W3MoS8 (Imm2, No. 44) (4 GPa) was studied in GFN1-xTB (tight binding) (remark: doubtful), where its electron effective mass equals 0.99 m_0.

Within rev-vdW-DF2, massicot (PbO) is found to have an electron effective mass of 0.33 m_0.

SrBi2TiO6 (R3, No. 146) was studied in DFT-PBEsol, where its electron effective mass equals 1.66 m_0.

Within DFT-PBEsol, Cs3VO4 (Imm2, No. 44) (lattice parameters set to Cs3TaO4 values) is found to have an electron effective mass of 0.62 m_0.

InAl3STe5 (Cm, No. 8) (1.5 GPa) was studied in rVV10 (remark: doubtful), where its electron effective mass equals 0.24 m_0.

Within DFT-PBEsol, palmierite-type Ba3P2O8 is found to have an electron effective mass of 0.92 m_0.

Within DFT (r2SCAN), Rb2FeSe2O6 (R-3m, No. 166) (remark: doubtful) is found to have an electron effective mass of 6.28 m_0.

PbReF6 (R-3m) was studied in hybrid DFT (HSE06), where its electron effective mass equals 1.05 m_0.

SiSe2 (P-3m1, No. 164) was studied in rVV10 (remark: doubtful: the gap is so narrow that the bands may be inverted), where its electron effective mass equals 0.30 m_0.

Within DFT (r2SCAN), Zn5Se4Te (R3m, No. 160) is found to have an electron effective mass of 0.12 m_0.

Within TASK, Sr2Ca2Sb2Se (I4/mmm, No. 139) is found to have an electron effective mass of 0.34 m_0.

KLiMnCl6 (P312, No. 149) was studied in DFT (r2SCAN) (remark: doubtful), where its electron effective mass equals 6.49 m_0.